DFT results

1. In4Ga2N5As (P3m1, trigonal): MACE-MPA-0 (machine-learned potential) (remark: doubtful: it includes the strain energy of another functional's geometry) formation energy 0.01 eV atom⁻¹